Calculated properties

* GeS in No. 160, -3% biaxial strain in the (0001) plane: DFT-PBEsol (remark: doubtful; without LO-TO splitting) highest zone-center phonon 153 cm⁻¹
* K2ClBr in No. 166, -1.5% uniaxial strain along [11-20]: SevenNet-l3i5+D3(BJ) (machine-learned potential) (remark: without LO-TO splitting) highest zone-center phonon 148 cm⁻¹
* Y2Sc2GaN5 in No. 160, -3% biaxial strain in the (0001) plane, other dimensions held: MS2 calculated smallest direct gap 1.211 eV
* HfZr2N3 in No. 139: DFT-PBE volume 12.0 Å³ per atom
* InB4AlSb6 in Cm: PET-OMAD-S (machine-learned potential) (remark: without LO-TO splitting) highest zone-center phonon 563 cm⁻¹
* Sr2HfTaO6 in C2/m: MACE-MPA-0 (machine-learned potential) bulk modulus 157 GPa
* AuCuSnBi in No. 10, -1.6% uniaxial strain along [010]: DFT-PBE (remark: doubtful) uniaxial stress, positive in tension -0.698 GPa
* SiGe in No. 194: DFT-PBEsol (remark: doubtful: it includes the strain energy of another functional's geometry) energy relative to the Imm2 structure 268.0 meV/atom
* InNbO4 in P2/c, +5.4% shear strain between [001] and [010]: DFT-PBE (remark: doubtful) hole mass (harmonic mean over directions) 2.117 m_e
* AgBiO2 in No. 166, +1.5% biaxial strain in the (0001) plane: PBE+D3(BJ) volume 18.8 Å³ per atom
* CoAg3 in No. 25: PET-OMat-S (machine-learned potential) volume 16.3 Å³ per atom
* CoNiSi4 in No. 141: DFT-PBEsol density of states within about 0.4 eV of the Fermi level 0.188 states/eV per atom
* CuWS4 in No. 2: DFT-PBE calculated band gap 0.00 eV
* MgZnSe2 in No. 26: MACE-MPA-0 (machine-learned potential) bulk modulus 49 GPa
* HfNb5N6 in P-6m2: vdW-DF2 density of states within about 0.4 eV of the Fermi level 0.272 states/eV per atom
* GeSe in No. 194: rev-vdW-DF2 density 5.486 g/cm³, mean distance to the nearest neighbour 2.846 Å, lattice constant a 3.906 Å, lattice constant c 6.947 Å, shortest distance from Ge to another atom 2.846 Å; vs observed: GeSe (Pnma): density = 5.6 g/cm³